DFT results

PdGeTe (Pmn21, #31) by DFT-PBEsol => aggregate compressional wave velocity V_P 4.240 km/s, transverse wave speed c_T in a polycrystalline solid 2.029 km/s, elastic-constant Debye temperature T_D 245.2 K
ordered LuTa0.5Nb0.5Se4 (C2, #5) by DFT-PBEsol => aggregate compressional wave velocity V_P 3.841 km/s, transverse wave speed c_T in a polycrystalline solid 2.003 km/s, elastic-constant Debye temperature T_D 233.8 K
ordered PbHf0.5Ti0.5O3 (Cm, #8) by DFT (r2SCAN) => aggregate compressional wave velocity V_P 4.703 km/s, transverse wave speed c_T in a polycrystalline solid 2.477 km/s, elastic-constant Debye temperature T_D 340.8 K
KNa2P (Fm-3m, #225) by PET-OMat-S (machine-learned potential) => aggregate compressional wave velocity V_P 4.322 km/s, transverse wave speed c_T in a polycrystalline solid 2.409 km/s, elastic-constant Debye temperature T_D 276.8 K
Zr3TiO (Pm-3m, #221) by PET-OMat-S (machine-learned potential) => aggregate compressional wave velocity V_P 5.667 km/s, transverse wave speed c_T in a polycrystalline solid 2.913 km/s, elastic-constant Debye temperature T_D 370.2 K
MoAl5 (Amm2, #38) by DFT-PBEsol => aggregate compressional wave velocity V_P 6.226 km/s, transverse wave speed c_T in a polycrystalline solid 2.761 km/s, elastic-constant Debye temperature T_D 372.6 K
BeZnGe2P2As2 (P1, #1) by HSEsol+SOC => aggregate compressional wave velocity V_P 5.926 km/s, transverse wave speed c_T in a polycrystalline solid 3.531 km/s, elastic-constant Debye temperature T_D 432.8 K
HfV3C4 (Pm-3m, #221) by DFT (LDA) => aggregate compressional wave velocity V_P 8.475 km/s, transverse wave speed c_T in a polycrystalline solid 5.114 km/s, elastic-constant Debye temperature T_D 796.4 K
RhAuAg4 (Pmmm, #47) by DFT (r2SCAN) => aggregate compressional wave velocity V_P 3.812 km/s, transverse wave speed c_T in a polycrystalline solid 1.750 km/s, elastic-constant Debye temperature T_D 229.5 K
SrCaN2H (P-1, #2) by DFT-PBEsol => aggregate compressional wave velocity V_P 4.745 km/s, transverse wave speed c_T in a polycrystalline solid 2.623 km/s, elastic-constant Debye temperature T_D 347.2 K
cubic cadmium difluoride by PET-OMAD-S (machine-learned potential) => aggregate compressional wave velocity V_P 4.748 km/s, transverse wave speed c_T in a polycrystalline solid 2.111 km/s, elastic-constant Debye temperature T_D 301.2 K; vs experiment: longitudinal speed of sound = 4.829 km/s (fluorite, 295 K, Hill average of single-crystal constants, ultrasonic pulse), transverse speed of sound = 2.26 km/s (fluorite, 295 K, Hill average of single-crystal constants, ultrasonic pulse), Debye temperature = 328 K
Ti2MoAl3 (Cmmm, #65) by DFT-PBEsol => aggregate compressional wave velocity V_P 6.927 km/s, transverse wave speed c_T in a polycrystalline solid 3.833 km/s, elastic-constant Debye temperature T_D 511.5 K
ordered Mg0.5Hg0.25Zn0.25Te0.25Se0.75 (Pmm2, #25) by DFT (LDA) => aggregate compressional wave velocity V_P 3.763 km/s, transverse wave speed c_T in a polycrystalline solid 1.784 km/s, elastic-constant Debye temperature T_D 200.6 K
ZnHfN2 (I41/amd, #141) by DFT-PBEsol => aggregate compressional wave velocity V_P 5.684 km/s, transverse wave speed c_T in a polycrystalline solid 3.136 km/s, elastic-constant Debye temperature T_D 466.2 K
Ti4Ir3RhSb4 (P-43m, #215) by DFT (r2SCAN) => aggregate compressional wave velocity V_P 5.160 km/s, transverse wave speed c_T in a polycrystalline solid 2.663 km/s, elastic-constant Debye temperature T_D 331.4 K
Fe7Pt (Im-3m, #229) by EAM (force field) => aggregate compressional wave velocity V_P 5.533 km/s, transverse wave speed c_T in a polycrystalline solid 2.884 km/s, elastic-constant Debye temperature T_D 425.3 K
CsRbHgTe (F-43m) by SevenNet-0+D3(BJ) (machine-learned potential) => aggregate compressional wave velocity V_P 1.978 km/s, transverse wave speed c_T in a polycrystalline solid 0.977 km/s, elastic-constant Debye temperature T_D 95.45 K
NiAgAl2 (Fm-3m) by PET-OMat-S (machine-learned potential) => aggregate compressional wave velocity V_P 5.189 km/s, transverse wave speed c_T in a polycrystalline solid 2.329 km/s, elastic-constant Debye temperature T_D 323.7 K
Ti6In2CN (Fm-3m, #225) by DFT-PBEsol => aggregate compressional wave velocity V_P 6.564 km/s, transverse wave speed c_T in a polycrystalline solid 3.537 km/s, elastic-constant Debye temperature T_D 481.6 K
Al2Ga2SiO8 (C2/m, #12) by DFT-PBEsol => aggregate compressional wave velocity V_P 8.360 km/s, transverse wave speed c_T in a polycrystalline solid 4.711 km/s, elastic-constant Debye temperature T_D 725.8 K
GaAlBN3 (Imm2) by PBEsol+D3(BJ)-ATM => aggregate compressional wave velocity V_P 9.746 km/s, transverse wave speed c_T in a polycrystalline solid 5.625 km/s, elastic-constant Debye temperature T_D 895.0 K
InGa2P2Sb (Cm) by DFT-PBEsol => aggregate compressional wave velocity V_P 4.823 km/s, transverse wave speed c_T in a polycrystalline solid 2.740 km/s, elastic-constant Debye temperature T_D 312.9 K
CrGeS2 (R-3m, #166) by DFT-PBEsol (remark: not the ground state) => aggregate compressional wave velocity V_P 4.679 km/s, transverse wave speed c_T in a polycrystalline solid 2.144 km/s, elastic-constant Debye temperature T_D 271.6 K
ZrNbAl2Ga2 (Imm2) by hybrid DFT (HSE06) => aggregate compressional wave velocity V_P 6.362 km/s, transverse wave speed c_T in a polycrystalline solid 3.795 km/s, elastic-constant Debye temperature T_D 493.5 K